Computed values

Calculations on an O atom (bonded to 2 In and 1 Zn; 3.47 Å from the defect) at an O vacancy (charge +2; the missing O was bonded to 3 In; nearest metals In at 2.3 Å, In at 2.4 Å, In at 3.0 Å, Ga at 3.5 Å and In at 3.6 Å) in amorphous InGaZnO₄ with a low mass density of 5.53 g cm⁻³ with r²SCAN (remark: not checked against measurements; a learned potential made the glass; includes a lasting rearrangement of the glass; without the cell's charged background, about 0.2 eV higher per unit of positive charge; with the core hole its sign may differ) yield an initial-state O 1s binding-energy shift (relative to its element's mean in the defect-free film) of -0.10 eV and an initial-state O 1s binding-energy shift (relative to the same atom without the defect) of 0.13 eV.